neutral Si atom interacting with a neutral Y atom in vacuum, collision: head-on, energy: CM frame, electronic state: lowest found
functional: scalar-relativistic MP2
remark: not checked against measurements
distance of closest approach at 1 eV: 1.885 Å
distance of closest approach at 30 eV: 1.313 Å
distance of closest approach at 100 eV: 1.031 Å
distance of closest approach at 300 eV: 0.753 Å
distance of closest approach at 1000 eV: 0.516 Å
distance of closest approach at 3000 eV: 0.3405 Å

tetragonal (P42/nmc) Hf0.5Zr0.5O2 with Ge on 6.25% of the cation sites, clamped to the polar phase's (001) plane at -2% biaxial strain, in its own lowest orientation, one quasi-random Hf15Zr15Ge2O64 cell
functional: GGA-PBEsol
remark: the same calculation in r2SCAN+rVV10 missed its lab check
ε$_{r}$^S (static, mean): 39.9
static relative permittivity perpendicular to the film plane, strain held fixed, 4-fold axis lying in the plane: 53.6
smallest principal static relative permittivity, strain-clamped: 20.3
middle principal static relative permittivity at fixed strain: 44.9
highest principal component of the static clamped-strain permittivity: 54.5

low-density non-crystalline InGaZnO$_{4}$ (mass density 5.53 g/cm³), O atom (bonded to 1 In, 1 Ga and 1 Zn; 3.24 Å from the defect) at interstitial H (charge -1; as a hydroxyl; nearest metals Ga at 2.4 Å, Ga at 2.5 Å, Zn at 2.5 Å, Zn at 2.7 Å and In at 2.9 Å)
functional: r²SCAN
remark: such values missed their lab check; a learned potential made the glass; metals trap two of the electrons, and in HSE06 such forms are almost never as stable as charge +1; includes a lasting rearrangement of the glass
¹⁷O NMR quadrupolar coupling parameter C_Q: 5.07 MHz
electric-field-gradient (EFG) asymmetry η: 0.39

pristine tungsten (110) substrate, Cl atom (bonded to 3 W of the surface; one of 2 alike) of reacted WCl5 (split into Cl3W (on W) and 2 × Cl (on W)), at a coverage of 0.88/nm²
functional: RPBE ΔSCF on r2SCAN+rVV10 geometries
remark: its lab check passed, but had no case like this; other products may be lower
chlorine 2p3/2 electron binding energy below the Fermi level after calibration against a single experimental peak: 199.54 eV

gas-phase ion-pair formation e⁻ + ZnH(SMe) → ZnH⁺ + SMe⁻ + e⁻
functional: ωB97M-V//ωB97X-D3(BJ)
remark: not checked against measurements
reaction threshold energy from thermochemistry at 0 K: 9.37 eV

R3m InGaZnO$_{4}$ with Nb substituted for 6.25% of the Ga atoms (7.7×10²⁰ cm⁻³), crystalline, Ga and Zn in distinct layers, ordered neutral dopants, lattice constants fixed at pristine r2SCAN values, dopant site symmetry m, SOC neglected
functional: r²SCAN
remark: not checked against measurements; another form is close in energy, and other methods may prefer it
supercell magnetic moment per dopant atom: 0.89 μB
local magnetization on Nb: 0.68 μB
spin magnetic moment on the atoms coordinating Nb: 0.04 μB

fluorosilicate glass (SiOF) with 7% F (modelled as Si36F8O68), reaction Si-O + H2O → Si-OH + H-O of one molecule with one Si-O bond, at one 1.62 Å bond picked as typical, with the attacked Si bonded to 4 O, and the leaving O to 2 Si at an angle of 150° to the bond
functional: transition-state theory on r2SCAN+rVV10
remark: not checked against measurements; the glass is a bond-switching model; no tunnelling or back reaction
log₁₀ A (pre-exponential factor A in s⁻¹, with zero-point correction, 900 °C): 11.5

amorphous In-Ga-Zn-O (In:Ga:Zn = 2:1:1), In atom (neighbours O at 2.05, 2.15, 2.20 and 2.20 Å; H at 1.80 Å; nearest metal In at 3.28 Å; 1.8 Å from the defect) at interstitial H (charge -1; as H on metal; nearest metals In at 1.8 Å, Ga at 2.4 Å, In at 2.6 Å, In at 3.2 Å and Zn at 3.4 Å)
functional: LAK ΔSCF on r2SCAN geometries
remark: not checked against measurements; a learned potential made the glass; usually not the lowest form at this charge; includes a lasting rearrangement of the glass; without the cell's charged background, about 0.2 eV higher per unit of positive charge
XPS chemical shift ΔE$_{b}$ of the In 3d level relative to its mean in the defect-free film: -0.34 eV

extra Mo atom in OSG (SiCOH) in which one quarter of the bridges are CH$_{2}$, charge q = +2, E$_{F}$ − E$_{VBM}$ = E$_{g}$/2, mean of the per-cell minimum-energy sites
functional: r2SCAN+rVV10 on r2SCAN geometries
remark: not checked against measurements; the glass is a bond-switching model
solution energy referenced to bulk Mo: 6.14 eV
solution energy relative to a free molybdenum atom: 0.15 eV

polar orthorhombic ZrO$_{2}$ whose cation sites are 6.25% Al and 6.25% Sc, with 3.12% of the O sites vacant to compensate, σ = 0, Zr$_{28}$Al$_{2}$Sc$_{2}$O$_{62}$ SQS (one configuration), monodomain, direction 1 = longest axis, direction 3 = +P defined from the fluorite structure
functional: r2SCAN+rVV10
remark: not checked against measurements; a more distorted form of the stress-free polar phase is lower
piezoelectric stress coefficient e$_{33}$: -2.08 C/m2
piezoelectric stress coefficient e$_{31}$: -0.17 C/m2
piezoelectric stress coefficient e$_{32}$: -1.65 C/m2
piezoelectric stress coefficient e$_{15}$: 0.05 C/m2
piezoelectric stress coefficient e$_{24}$: 0.92 C/m2

fluorinated w-ZnO(10-10) (11.9 F/nm²), reaction Zn* + 2 F* + NMe3(g) → Zn vacancy + ZnF2(NMe3)(g) at a top Zn atom (originally bonded to 4 F and 1 O), 1.34 nm² slab cell
functional: r2SCAN+rVV10
remark: not checked against measurements; the surface is metastable, as it has a lower form
overall reaction energy, normalised to the number of atoms removed: 1.61 eV

gas-phase DEA pathway of AlCl3(C2H4) with AlCl3⁻ as the ionic fragment and C2H4 as the neutral fragment
functional: ωB97M-V//ωB97X-D3(BJ)
remark: not checked against measurements
reaction threshold energy from thermochemistry at 0 K: -0.67 eV

V_O with 2 N substituting for 2 adjacent O, near the amorphous HfO$_{2}$/amorphous InGa$_{3}$Zn$_{2}$O$_{8}$ interface, d$_{int}$ = 0.2 Å (in a-HfO$_{2}$, from interface #1)
functional: TASK
remark: one site in one model; a metastable level in HSE06; the same calculation in HSE06 missed its lab check
+1/0 trap level above the valence band edge of amorphous InGa$_{3}$Zn$_{2}$O$_{8}$: 1.02 eV

β-Si$_{3}$N$_{4}$, $\mathrm{C_{N}}$–$\mathrm{P_{Si}}$ center, charge -1, spin 1/2, on the N site with 3 Si at a mean 1.74 Å, about Cs symmetry, nucleus: Si with 4 N at 1.68 to 1.74 Å, 3.0 Å from the atom with the most spin, mean of 2 alike
functional: r2SCAN on HSE06 geometries
remark: this charge is never the stable one; the isotropic part lacks core polarization
Fermi-contact hyperfine coupling a for silicon-29: -93.4 MHz
axial component b of the ²⁹Si hyperfine tensor (A∥ = a + 2b): -6.59 MHz

non-crystalline In-Ga oxide of metal composition In:Ga = 1:1, O atom (bonded to 3 In and 1 Ga; 3.20 Å from the defect) at interstitial H (charge -1; as a hydroxyl; nearest metals In at 2.7 Å, In at 2.7 Å, Ga at 2.9 Å, In at 3.0 Å and In at 3.0 Å)
functional: r²SCAN
remark: such values missed their lab check; a learned potential made the glass; metals trap two of the electrons, and in HSE06 such forms are almost never as stable as charge +1
¹⁷O NMR quadrupolar coupling parameter C_Q: 3.19 MHz
electric-field-gradient (EFG) asymmetry η: 0.39

Co_2 adsorbed on NH-for-N substituted TiN(111) (the next N layer fully replaced by NH)
functional: r2SCAN+rVV10
remark: an idealized termination; this method missed its lab check; reactions weren't searched for, so a lower one may exist
energy of the configuration with broken surface bonds relative to the lowest-energy intact one: -0.95 eV

ferroelectric o-phase (Pca21) Hf$_{0.5}$Zr$_{0.5}$O$_{2}$ (001) layer between two grounded Ti-terminated TiN (111) contacts, 8 cation planes thick, ordered alloy, at +2% biaxial strain, rock-salt TiN strained to fit the film, abrupt single-domain model, polarization counted from cubic fluorite
functional: r2SCAN+rVV10
remark: not checked against measurements; a band edge is near the Fermi level in r2SCAN+rVV10, so carriers may spill into the film
out-of-plane polarization P$_{z}$ of the film's central structure, evaluated at zero field with cubic fluorite as the reference: 41.8 μC/cm2
electric displacement at the centre of the film: 40.5 μC/cm2

Si(100)-(2×1)-H with singly H-terminated dimer atoms, reaction Si-H* + SiMe3(NMe2) → Si-SiMe3* + HNMe2 (ligand exchange on a hydrogen-ended surface), in-plane supercell area 1.18 nm²
functional: ωB97M-V//r2SCAN+rVV10
remark: not checked against measurements
surface reaction barrier from the adsorbed reactant, E$_{act}$: 1.29 eV
energy of the transition state above the separated reactants: 0.78 eV
reverse barrier height with respect to the products in their adsorbed state: 1.01 eV
E$_{a}$,overall incl. desorption (largest energy increase from any state to a later one): 1.29 eV

tetragonal Ru$_{2}$Al$_{3}$ (space group I4/mmm), $\mathrm{V_{Ru}}$
functional: RPBE + dilute-defect thermodynamics with r2SCAN vibrations
remark: the same calculation in r2SCAN missed its lab check on diffusion in compounds; uses lower magnetic states in which it wasn't relaxed
log10 of the equilibrium defect concentration per lattice site at 400 °C in the stoichiometric crystal: -13.7
log10 of the equilibrium defect concentration per lattice site at 400 °C with 0.2 at.% excess Al: -7.1
log10 of the equilibrium defect concentration per lattice site at 400 °C with 0.2 at.% excess Ru: -20.1

scission of SiCl$_{3}$CH$_{3}$* into SiCl$_{2}$CH$_{3}$* and Cl* on the (011) face of PtSi terminated by Si (axes b < a < c)
functional: RPBE//rev-vdW-DF2
transition-state energy relative to the gas-phase reactant: 1.06 eV

formation of cyclo[CCCH$_{2}$CH$_{2}$CCCH$_{2}$CH]* and H* from cyclo[CCCH$_{2}$CH$_{2}$CCHCH$_{2}$CH]* on the Ir(111) facet
functional: harmonic transition-state theory on RPBE//rev-vdW-DF2
200 °C forward rate constant, log10(k/s⁻¹): 6.3
300 °C forward rate constant, log10(k/s⁻¹): 7.5
400 °C forward rate constant, log10(k/s⁻¹): 8.4
log10 k$_{b}$ (s⁻¹ per site, unit coverages) at 300 °C: 6.1

bimolecular oxidative-addition reaction between PtCl2(CO)2(g) and H2O(g) producing PtH(OH)Cl2(CO)2(g)
functional: PBE0-D3(BJ)//ωB97X-D3(BJ)
remark: the same calculation in ωB97M-V missed its lab check on transition metals' reaction enthalpies
Δ$_{r}$H(298 K): 201.8 kJ/mol

t-Hf$_{0.5}$Zr$_{0.5}$O$_{2}$ (110) slab in vacuum (P42/nmc, 6 cation layers), 1 HF adsorbed on each side of the slab per 26 Å² cell, Hf and Zr on alternating planes, indexed to a 3.6 × 3.6 × 5.2 Å bulk cell
functional: r2SCAN+rVV10
remark: not checked against measurements; it may have no barrier to the lower form; only metastable
avg. cation Bader charge, cation layer no. 1 from surface, avg. of both faces: 2.67 e
avg. cation Bader charge, cation layer no. 2 from surface, avg. of both faces: 2.68 e
avg. cation Bader charge, cation layer no. 3 from surface, avg. of both faces: 2.68 e

rocksalt MgO with 1 Mg replaced by Be in a supercell of 16 formula units, (001)-oriented film under -1% biaxial strain, space group Cm
functional: GGA-PBEsol
remark: not checked against measurements
lowest optical phonon frequency ω(Γ) for the 32-atom cell with no LO-TO correction: 188 cm^-1
Gamma-point frequency of the top optical branch (32-atom cell, nonanalytic term omitted): 680 cm^-1

Q³ α-cristobalite SiO$_{2}$(101) surface (4.9 SiOH nm⁻²), gain peak (mostly the antisymmetric C-H stretch of CH3 bonded to Ga) in the infrared difference spectrum (after less before, reacting groups only, field normal to the surface, 20 cm-1 line width) of the step O-H* + GaMe3 → O-GaMe2* + CH4, 1.6 nm² per periodic cell
functional: r2SCAN+rVV10
remark: not checked against measurements; the product may have lower forms
infrared intensity per cell of a single line as high as the gain peak: 8.2 km/mol

the reaction CNH2* → CNH* + H* on Mo(111)
functional: harmonic transition-state theory on optB88-vdW//rev-vdW-DF2
remark: the same calculation in rev-vdW-DF2 missed its lab check on barriers
200 °C forward rate constant, log10(k/s⁻¹): 5.7
300 °C forward rate constant, log10(k/s⁻¹): 7.1
400 °C forward rate constant, log10(k/s⁻¹): 8.1
log10 k$_{b}$ (s⁻¹ per site, unit coverages) at 300 °C: 1.4

H_i in a supercell of m-ZrO$_{2}$(010) between TiN(001) electrode slabs, 1.9 Å from the outermost atomic plane of the electrode at interface 1, 9.2×10¹³ cm⁻²
functional: HSE06
remark: one site in one model; the defect moves or rebonds away from this site; not checked against measurements
E$_{form}$ (E$_{F}$ = electrode Fermi level, μ referenced to molecular H$_{2}$): -0.22 eV

c-BAs, $\mathrm{Ni_{i}}$, neutral defects, 1 × 10²⁰ cm⁻³, 300 K, RTA
functional: PBEsol (partly with r2SCAN force constants) + T-matrix and Boltzmann transport
remark: the same calculation in r2SCAN missed its lab check
50% accumulation frequency of the lattice thermal conductivity: 4.8 THz
Λ$_{ph}$ at 50% cumulative κ$_{ph}$: 160 nm

aqueous reaction CH6O6Si4 (SMILES C[Si]12O[SiH]3O[SiH](O[SiH](O3)O1)O2) + H2O → CH8O7Si4 (SMILES C[Si]1(O)O[SiH]2O[SiH](O)O[SiH](O2)O1), 1 M undissociated species in pure water, implicit solvent only
functional: LC-ωPBE-D3(BJ)/SMD//B3LYP-D4
remark: checked against only a few measurements
Gibbs free energy of reaction at 25 °C: -39.4 kJ/mol

the reaction Al(C2H5)2* → Al(C2H5)* + C2H5* on Al-terminated Al3Ta(110)
functional: optB88-vdW//rev-vdW-DF2
remark: the same calculation in rev-vdW-DF2 missed its lab check; no saddle was found on the path; the top lies below the separated reactants or products
activation energy along the proposed path, from the adsorbed reactant: 0.09 eV

Mg-substituted wurtzite ZnO (66.7% cation-site substitution), (0001) film, biaxial strain ε = -3%, one quasi-random cation arrangement in a Mg$_{32}$Zn$_{16}$O$_{48}$ cell
functional: LDA
remark: not checked against measurements
kt²: 8.6 %

ABC-type thermal IrAl ALD on Al/Ir-terminated IrAl(110) (A: Ir(acac)3, B: AlI$_{3}$, C: H$_{2}$), doses: 10 Pa for 2 s then 100 Pa for 10 s then 100 Pa for 10 s, with 5 s purges, acac: acetylacetonate
functional: a mean-field microkinetic model on rev-vdW-DF2 (worse than guessing on published processes)
remark: this model missed its lab check; the model has no sink for the precursor's carbon, so any that stays limits growth; no growth of IrAl; that may be false, as this functional puts deposition too far uphill; not yet steady
net Al growth per cycle at 300 °C: 0.022 atoms/nm²
net Ir growth per cycle at 300 °C: 0.022 atoms/nm²